DFT results

r2SCAN+rVV10 predicts that Ta3Bi5 (space group Pmma) has a volumetric mass density of 11.53 g/cc, a signed distance to the hull of all other phases (positive above) of 20 meV atom⁻¹, an atomisation energy per atom of 4.70 eV per atom and a DOS at E$_{F}$ of 0.50 per eV per atom.

derived from the RPA on the spins' coupling (on r2SCAN+U's orbitals) predicts that Cl$_{12}$F$_{4}$Fe$_{4}$Si (space group F$\bar{4}$3m) has a RPA energy of the ferromagnetic state relative to the most stable antiparallel order of 83 meV per magnetic atom.

r²SCAN gives Cr7Ge (space group R-3m) a volume per atom of 13 Å³ per atom.

r2SCAN+rVV10 gives O$_{5}$Sb$_{2}$Sn$_{2}$ (space group P2/m) a volume per atom of 15 Å³ per atom.

r²SCAN gives LiMnMoO4F (space group Cc) a volumetric mass density of 3.66 g/cc and an atomisation energy per atom of 5.20 eV per atom.

r²SCAN gives L12 Ni$_{3}$Ti a K$_{0}$ of 213 GPa.

r2SCAN+rVV10 predicts that Sc2SnTe5 (space group Cm) has a volume per atom of 31 Å³ per atom.

r2SCAN+rVV10 predicts that ClPSi$_{3}$ (space group C2/m) has a calculated band gap E$_{g}$ of 0.8 eV.